First-principles data

Be2ZnMgTe4 (I-4)
functional: r²SCAN+rVV10
ΔE_f: -0.6 eV atom⁻¹

PdCs2Si5S12 (I4/mcm)
functional: r2SCAN meta-GGA
ΔE_f: -0.9 eV atom⁻¹